Compound  Space group  Method  Result
orthorhombic HfP₂ (hafnium diphosphide)  No. 62  DFT-r2SCAN  width of the photon-energy interval showing hyperbolic behaviour 0.00 eV; chroma C* 2; lightness L* 74; CIELAB a* 0.00; color coordinate b* -2; smallest principal value of ħω_p 1.49 eV
orthorhombic V₂BeAl₄Si  No. 25  DFT-PBE  ΔEf -0.25 eV atom⁻¹
triclinic MoOCl₄ (molybdenum(VI) tetrachloride oxide)  No. 2  r²SCAN+D4  ρ_calc 2.91 g/cm^3; formation energy ΔEcp relative to the most competing phases -26 meV atom⁻¹
orthorhombic Ba₂PdZn  No. 38  isotropic Eliashberg theory in PBEsol  isotropic Migdal–Eliashberg critical temperature 0.0 K
cubic BaBrCl (barium bromochloride)  No. 216  at 0 K, r²SCAN+rVV10  largest clamped electro-optic coefficient 0.61 pm/V; max. n³r^S 3.1 pm/V; maximum clamped electro-optic figure of merit n³r/ε (ε along the field) 0.43 pm/V
orthorhombic Pd₂Hg  No. 71  phonons alone in r²SCAN, at 300 K  electron λ_mfp (300 K, r2SCAN) 37.1 nm
Na4Hf3F15  R-3  DFT-r2SCAN  ρ_calc 5.77 g/cm^3; cohesive energy Ec 5.27 eV atom⁻¹; density of states at the Fermi energy 0.25 per eV per atom
hexagonal ordered K₀.₅Na₀.₅  No. 194  DFT-PBEsol  electron-phonon-coupling-weighted log-average phonon energy 6.9 meV; λ⟨ω²⟩ 17 meV²
orthorhombic Li₃NbOCl₅  No. 65  r²SCAN+rVV10  mean atomic volume 18.4 Å³/atom
Li2PbS2  P-3m1  r²SCAN+rVV10, with polar phonons by Feynman's polaron  electron large-polaron effective mass 0.712 m₀; phonon-renormalized hole mass (Fröhlich polaron) 0.787 m₀
orthorhombic Cs₂SnS₃  No. 63  r²SCAN+rVV10  ΔEf -1.13 eV atom⁻¹
rhombohedral K₃TbF₆  No. 146  DFT-r2SCAN  ΔEf -3.57 eV atom⁻¹